We ran WC on TiSiC2 in P3m1 (remark: doubtful) and found that its effective mass of electrons is 0.28 m_e.